With DFT (r2SCAN), we obtain for the La3AsS3(100) surface (space group P213, cubic) (remark: on (100), N next to La, H to As and La) a barrier to splitting adsorbed NH3 in r2SCAN of 0.55 eV and a transition-state energy for splitting NH3 in r2SCAN of -0.342 eV. Calculations on the Ni4B3(101) surface (space group Pnma, orthorhombic) with DFT (r2SCAN) (remark: on the second side of (101), next to Ni) yield a barrier to splitting adsorbed NH3 in r2SCAN of 1.20 eV and a transition-state energy for splitting NH3 in r2SCAN of -0.069 eV. With DFT (r2SCAN), we obtain for the ZrNi5B2(103) surface (space group Immm, orthorhombic) (remark: on (103), N next to Zr, H to Ni and Zr) a barrier to splitting adsorbed NH3 in r2SCAN of 0.85 eV and a transition-state energy for splitting NH3 in r2SCAN of -0.429 eV. Calculations on the Hf4NbN4(310) surface (space group I4/m, tetragonal) with DFT (r2SCAN) (remark: on (310), N next to Hf, H to Hf and Nb) yield a barrier to splitting adsorbed NH3 in r2SCAN of 0.70 eV and a transition-state energy for splitting NH3 in r2SCAN of -0.279 eV. Calculations on the (112) surface of CaNiIn4 (space group Cmcm) with DFT (r2SCAN) (remark: on (112), N next to Ca and Ni, H to Ni) yield a barrier to splitting adsorbed NH3 in r2SCAN of 0.90 eV, a barrier to splitting gaseous NH3 in r2SCAN of 0.00 eV and a transition-state energy for splitting NH3 in r2SCAN of 0 eV. With DFT (r2SCAN), we obtain for the Sc5TiN6(131) surface (space group C2/m, monoclinic) (remark: on (131), N next to Sc, H to N and Sc) a barrier to splitting adsorbed NH3 in r2SCAN of 0.60 eV and a transition-state energy for splitting NH3 in r2SCAN of -0.062 eV. Calculations on the Ta4AlC3 MAX phase(0001) surface with DFT (r2SCAN) (remark: on the Al side of (0001), next to Al) yield a barrier to splitting adsorbed NH3 in r2SCAN of 0.80 eV, a transition-state energy for splitting NH3 in r2SCAN of -0.52 eV and an energy of NH3's fragments side by side in r2SCAN of -2.23 eV. With DFT (r2SCAN), we obtain for the (111) surface of Pr3Sn (space group Pm-3m) (remark: on (111), next to Pr) a barrier to splitting adsorbed NH3 in r2SCAN of 0.85 eV, a barrier to splitting gaseous NH3 in r2SCAN of 0.09 eV, an energy of NH3's fragments side by side in r2SCAN of -1.73 eV and a transition-state energy for splitting NH3 in r2SCAN of 0.088 eV. With DFT (r2SCAN), we obtain for the CrB-type yttrium monosilicide(010) surface (space group Cmcm, orthorhombic) (remark: on (010), N next to Y, H to Si and Y) a barrier to splitting adsorbed NH3 in r2SCAN of 0.91 eV, a barrier to splitting gaseous NH3 in r2SCAN of 0.02 eV, an energy of NH3's fragments side by side in r2SCAN of -1.27 eV and a transition-state energy for splitting NH3 in r2SCAN of 0.017 eV. Calculations on the Gd3AlC(100) surface (space group Pm-3m, cubic) with DFT (r2SCAN) (remark: on the Gd2C side of (100), N next to Gd, H to C and Gd) yield a barrier to splitting adsorbed NH3 in r2SCAN of 0.51 eV and a transition-state energy for splitting NH3 in r2SCAN of -0.136 eV. Calculations on the Ba3O(001) surface (space group Cmme, orthorhombic) with DFT (r2SCAN) (remark: on (001), next to Ba) yield a barrier to splitting adsorbed NH3 in r2SCAN of 0.94 eV, a barrier to splitting gaseous NH3 in r2SCAN of 0.31 eV, an energy of NH3's fragments side by side in r2SCAN of -1.98 eV and a transition-state energy for splitting NH3 in r2SCAN of 0.313 eV. Calculations on the Mn2Fe3(20-1) surface (space group C2/c, monoclinic) with DFT (r2SCAN) (remark: on (20−1), N next to Fe and Mn, H to Fe) yield a barrier to splitting adsorbed NH3 in r2SCAN of 0.91 eV, a barrier to splitting gaseous NH3 in r2SCAN of 0.02 eV and a transition-state energy for splitting NH3 in r2SCAN of 0.019 eV. With DFT (r2SCAN), we obtain for the (101) surface of Sc4As2O (space group I4/mmm) (remark: on (101), next to Sc) a barrier to splitting adsorbed NH3 in r2SCAN of 0.33 eV, an energy of NH3's fragments side by side in r2SCAN of -2.76 eV and a transition-state energy for splitting NH3 in r2SCAN of -0.761 eV. Calculations on the Sc9As5O5(001) surface (space group P4/n, tetragonal) with DFT (r2SCAN) (remark: on the O side of (001), next to Sc) yield a barrier to splitting adsorbed NH3 in r2SCAN of 1.06 eV, a barrier to splitting gaseous NH3 in r2SCAN of 0.32 eV, an energy of NH3's fragments side by side in r2SCAN of -2.18 eV and a transition-state energy for splitting NH3 in r2SCAN of 0.324 eV. With DFT (r2SCAN), we obtain for the Sc4Sb3Se(201) surface (space group Cmmm, orthorhombic) (remark: on (201), N next to Sc, H to Sb and Sc) a barrier to splitting adsorbed NH3 in r2SCAN of 1.87 eV, a barrier to splitting gaseous NH3 in r2SCAN of 0.82 eV and a transition-state energy for splitting NH3 in r2SCAN of 0.821 eV. With DFT (r2SCAN), we obtain for the Mn2VGa(110) surface (space group Fm-3m, cubic) (remark: on (110), N next to Mn and V, H to V) a barrier to splitting adsorbed NH3 in r2SCAN of 0.90 eV and a transition-state energy for splitting NH3 in r2SCAN of -0.115 eV.